An In atom (bonded to 5 O; 4.00 Å from the defect) at interstitial H (charge -1; as a hydroxyl; nearest metals Zn at 2.4 Å, In at 2.6 Å, In at 2.6 Å, In at 2.9 Å and Zn at 3.2 Å) in low-density amorphous InGaZnO4 (4.75 g/cm³) was studied in r2SCAN (remark: such values missed their lab check, which had only other elements; a learned potential made the glass; it may ionize in a larger cell; metals trap two of the electrons, and in HSE06 such forms are almost never as stable as charge +1), where its ¹¹⁵In nuclear quadrupole coupling constant (C_Q) equals 151 MHz and its quadrupole asymmetry parameter η equals 0.53.
Within HSE06 ΔSCF, a Hf atom (bonded to 5 O at 1.91 to 2.17 Å; 2.3 Å into the amorphous HfO2 from the SiO2/HfO2 interface nearest the channel's upper face) in a stack of HfO2/SiO2/Si(110) (remark: atoms' shifts narrowly missed their lab check; one small model of the interface; a final state kept from drawing electrons into an empty level; the frozen core made Hf's shifts 21% too large in test molecules) is found to have a ΔBE(Hf 4f) vs. the amorphous HfO2 interior mean of 0.19 eV.
Within B2GP-PLYP-D3(BJ)//ωB97X-D3(BJ), the gas-phase ion-pair formation e⁻ + Mo(CO)3(PMe3) → Mo(CO)2(PMe3)⁻ + CO⁺ + e⁻ (remark: not checked against measurements) is found to have a reaction threshold energy from thermochemistry at 0 K of 15.07 eV.
Within PBEsol, Mo65C35 in amorphous form (prepared by the melt-quenching technique) (remark: some light atoms bonded to each other; a learned potential made the glass) is found to have a C-to-closest-C separation (typ.) of 2.88 Å, a typical C-to-nearest-Mo distance of 2.07 Å and a Mo-to-closest-Mo separation (typ.) of 2.66 Å.
a two-atom system of uncharged Be and S in free space (lowest-energy state found, with respect to the isolated atoms) was studied in scalar-relativistic LDA (remark: not checked against measurements), where its interaction energy at a separation of 1.3 Å equals 0.677 eV, its interaction energy at a separation of 1.4 Å equals -1.897 eV and its interaction energy at a separation of 1.5 Å equals -3.397 eV.
Within PBEsol ΔSCF on r2SCAN+rVV10 geometries, a W atom (in ClW; bonded to Cl, and to 4 Mo of the surface) of reacted WCl5 (split into ClW (on Mo) and 4 × Cl (on Mo)) on clean (110) surface of molybdenum (θ = 0.89 nm⁻²) (remark: its lab check passed, but had no case like this; its calibration, in a metal, may not carry over; other products may be lower; less sure for a transition metal in a compound) is found to have a W 4f7/2 binding energy (referenced to the Fermi level, calibrated to one measured line) of 30.97 eV.
Within transition-state theory on r2SCAN+rVV10, the reaction [C2HN3]H* + RuO4 → [C2HN3]ORuO2(OH)* at a full inhibitor layer of 1,2,4-triazole (bound by triazole + NH2* → C2H2N3* + NH3; 3.4 per nm²) on a-Si3N4 with an areal density of 4.3 per nm² for NH2 and 4.3 per nm² for NH (10 Pa gas pressure, 1.16 nm² cell) (remark: not checked against measurements; its edge-sharing tetrahedra may be unusually reactive; one patch of a glass that a learned potential made; the slab has a lower form; with estimated vibrations) is found to have a log10 of the net rate per site in s⁻¹ at 150 °C, ignoring competing reactions of -7.1, a log10 of the net rate per site in s⁻¹ at 250 °C, ignoring competing reactions of -5.7 and a log10 of the net rate per site in s⁻¹ at 350 °C, ignoring competing reactions of -4.7.
AlN (wurtzite), Mg content 16.7% and Ta content 8.33% of cation sites (zero stress, single Al36Mg8Ta4N48 SQS, monodomain state) was studied in HSE06 (remark: not checked against measurements), where its C11 equals 339 GPa, its C12 equals 134 GPa, its C13 equals 113 GPa, its C33 equals 282 GPa and its C44 equals 105 GPa.
An O atom (bonded to 4 In at 2.05 to 2.20 Å) in amorphous-phase In2O3 (defect-free quenched configuration #1) was studied in HSE06 on r2SCAN geometries (remark: such values missed their lab check; a learned potential made the glass), where its NQCC C_Q for ¹⁷O equals 3.15 MHz.
Within LAK, Nb2C [Pnma, no. 62] (r2SCAN-relaxed structure, b < c < a) is found to have an areal ballistic conductance for transport normal to the (001) plane of 0.224 ×10¹⁵ S/m², an areal ballistic conductance for transport normal to the (100) plane of 0.183 ×10¹⁵ S/m², an areal ballistic conductance for transport normal to the (010) plane of 0.183 ×10¹⁵ S/m², an areal ballistic conductance for transport normal to the (110) plane of 0.184 ×10¹⁵ S/m², an areal ballistic conductance for transport normal to the (101) plane of 0.219 ×10¹⁵ S/m² and an areal ballistic conductance for transport normal to the (011) plane of 0.196 ×10¹⁵ S/m².
a two-atom system of uncharged K and Sc in free space (lowest-energy state found, zero impact parameter, as a function of c.m. collision energy) was studied in scalar-relativistic Hartree-Fock (remark: not checked against measurements), where its internuclear separation at closest approach for E = 3 eV equals 2.233 Å, its internuclear separation at closest approach for E = 10 eV equals 1.719 Å, its internuclear separation at closest approach for E = 30 eV equals 1.357 Å, its internuclear separation at closest approach for E = 100 eV equals 0.985 Å, its internuclear separation at closest approach for E = 300 eV equals 0.727 Å and its internuclear separation at closest approach for E = 1000 eV equals 0.4782 Å.
Within transition-state theory on r2SCAN+rVV10, the reaction O-H* + RuO4 → O-RuO3(OH)* at a full inhibitor layer of butanoic acid (bound by nPrCOOH + OH* → C4H7O2* + H2O; 3.4 per nm²), less one molecule per cell, on amorphous SiO2 surface with an OH density of 4.1 nm⁻² (10 Pa gas pressure, 1.45 nm² cell) (remark: not checked against measurements; one patch of a glass that a learned potential made; the product can fall back, so it assumes a further step that takes 1 s; the slab has a lower form; with estimated vibrations) is found to have a log10 of the net rate per site in s⁻¹ at 150 °C, ignoring competing reactions of -20.6, a log10 of the net rate per site in s⁻¹ at 250 °C, ignoring competing reactions of -19.0 and a log10 of the net rate per site in s⁻¹ at 350 °C, ignoring competing reactions of -17.9.
the aqueous reaction of water with the SiO2 model cluster Si(OH)3-OSiF3 that breaks the Si–O bond (neat H₂O, associative path, 3 added explicit H₂O) was studied in LC-ωPBE-D3(BJ)/SMD//B3LYP-D4 (remark: this method missed its lab check; the change with temperature is unreliable), where its decadic logarithm of the Eyring–Polanyi rate per bond in s⁻¹ at 80 °C in neat water equals 0.0 and its decadic logarithm of the Eyring–Polanyi rate per bond in s⁻¹ at 160 °C in neat water equals 0.6.
The reaction SiH4 → SiH3* + H* on pristine Si(100) with tilted dimers in a p(2×2) arrangement (10 Pa gas pressure, 1.18 nm² cell) was studied in transition-state theory on HSE06-D3(BJ)//r2SCAN+rVV10 (remark: r2SCAN+rVV10 missed its lab check on sticking probabilities; a lower path may exist), where its log10 of the net rate per site in s⁻¹ at 150 °C, ignoring competing reactions equals 4.0, its log10 of the net rate per site in s⁻¹ at 250 °C, ignoring competing reactions equals 3.6, its log10 of the net rate per site in s⁻¹ at 350 °C, ignoring competing reactions equals 3.3 and its log10 of the net rate per site in s⁻¹ at 450 °C, ignoring competing reactions equals 3.1.
the elementary step IrF6* + * → IrF5* + F* on Ir(111) was studied in harmonic transition-state theory on r2SCAN+rVV10//rev-vdW-DF2 (remark: the same calculation in rev-vdW-DF2 missed its lab check on barriers), where its log₁₀ of the forward rate constant kf (s⁻¹) at 200 °C equals 10.8, its log₁₀ of the forward rate constant kf (s⁻¹) at 300 °C equals 11.1, its log₁₀ of the forward rate constant kf (s⁻¹) at 400 °C equals 11.3, its log10 of the reverse rate constant in s⁻¹ at 300 °C, per site at unit coverages equals 3.4 and its log10 γ at 300 °C, γ = reaction probability per gas-surface collision equals 0.0.
HfO2:Co (Pca2₁, 6.25% cation-site substitution, 3.12% of O sites vacant for charge balance) (zero stress, one Hf30Co2O62 SQS supercell, coherent switching, oxygen moving across the cation planes, Pbcm pathway) was studied in r2SCAN (remark: the same calculation in r2SCAN+rVV10 missed its lab check; real films switch at far lower fields), where its intrinsic Ec from the steepest slope of the path (forward) equals 18.0 MV/cm and its intrinsic coercive field from the maximum slope of the switching path, backward equals 17.9 MV/cm.
A silicon substitutional on hafnium (SiHf) in HfZrO4 [Pc, no. 7] (polar orthorhombic phase, Hf and Zr in alternate (001) planes, charge -1, spin 1/2, about C1 symmetry, nucleus: O with 1 Si at 1.67 Å, 1 Hf at 2.17 Å and 1 Zr at 2.24 Å, 1.67 Å from the atom with the most spin) was studied in r2SCAN on HSE06 geometries, where its Voronoi atomic spin population ρ equals 0.063 electrons.
Within r2SCAN, polar orthorhombic (Pca21) Hf0.5Zr0.5O2 with Sr on 3.12% of the cation sites and compensating vacancies on 1.56% of the O sites ((111) film at +2% biaxial strain, one quasi-random Zr16Hf15SrO63 cell) (remark: not checked against measurements) is found to have an εr^S (static, mean) of 26.7, an out-of-plane static dielectric constant at fixed strain of 25.2, a one third of the trace of the optical dielectric tensor of 4.80, a low-frequency dielectric constant along [100], the long axis, at constant strain of 22.2, an εb at fixed strain (static) of 28.5 and a static relative permittivity εr along the polar c-axis at constant strain of 29.5.
Within r2SCAN, an O atom (neighbours Ga at 1.88 Å (which has 4 O), Ga at 1.89 Å (3 O), Ga at 1.95 Å (5 O); 3.02 Å from the defect) at an O vacancy (charge +1; the missing O was bonded to 2 Ga and 1 Zn; nearest metals Ga at 1.9 Å, Ga at 2.0 Å, Zn at 2.5 Å, Ga at 3.0 Å and Ga at 3.2 Å) in Ga-Zn-O in the amorphous phase (Ga:Zn at. ratio 5:1) (remark: not checked against measurements; a learned potential made the glass; this form is never the stable one in HSE06) is found to have a ¹⁷O Fermi contact term of -68.3 MHz, a smallest-magnitude ¹⁷O A-tensor principal component of -59.8 MHz, a ¹⁷O hyperfine principal value (intermediate in magnitude) of -60.1 MHz and an oxygen-17 principal hyperfine parameter A of largest magnitude of -85.0 MHz.
Within r2SCAN, Ti-substituted Pca2₁ Hf0.5Zr0.5O2, 6.25% of cation sites (cell relaxed to zero stress, single Hf15Zr15Ti2O64 SQS, lowest-energy polarization inversion path found with no imposed uniformity, 32 f.u.) (remark: not checked against measurements) is found to have a ΔEsw (switching barrier) of 48.6 meV per formula unit.
(cyclopentadienyl)tris(dimethylamido)hafnium adsorbed on a full inhibitor layer of butylamine (bound by BuNH2 → C4H10N* + ½ H2; 2.5 per nm²) on bare ruthenium(0001) (10 Pa gas pressure, 1.57 nm² cell) was studied in transition-state theory on r2SCAN+rVV10 (remark: not checked against measurements; with estimated vibrations), where its log10(equilibrium coverage) of the molecularly adsorbed species at 250 °C, as a fraction of sites and with reactions neglected equals -7.6.
Within rev-vdW-DF2, the reaction CoCp(CO)2(g) + 16/7 Al(CH3)3(g) → CoAl(s) + 9/7 Al(CH3)2Cp(g) + 2 CO(g) + 20/7 CH4(g) (remark: this method missed its lab check, putting depositions too far uphill) is found to have a ΔEel for the reaction of -0.99 eV, a free energy change of the reaction at 200 °C, 1 bar of each gas of -2.35 eV, a free energy change of the reaction at 300 °C, 1 bar of each gas of -2.62 eV and a free energy change of the reaction at 400 °C, 1 bar of each gas of -2.89 eV.
An N atom (bonded to 3 F, and to Hf of the surface) of intact adsorbed NF3 on amorphous HfO2 with 6.7 OH per nm² (coverage 0.84 per nm²) was studied in r2SCAN+rVV10 (remark: one small patch, and a learned potential made the glass), where its shortest N-F bond distance equals 1.37 Å, its max. N-F bond distance equals 1.38 Å, its d(N–Hf_surf) equals 2.74 Å and its height above the topmost non-hydrogen atom of the adsorbate-free surface equals -1.2 Å.
a 2-atom Ag cluster on bare ZrN(100) (unreacted with the surface) was studied in RPBE (remark: the same calculation in r2SCAN+rVV10 missed its lab check; the program warned about an electronic state), where its energy of the heaped or upright form less the flat-lying form equals 0.52 eV.